Simulation summary

1. alpha-aluminum oxide, carbon–germanium defect pair (C_O–Ge_Al), q = 0, point group C1: HSE06 at r2SCAN's lattice bond length r(C–Ge) in the defect centre 1.829 Å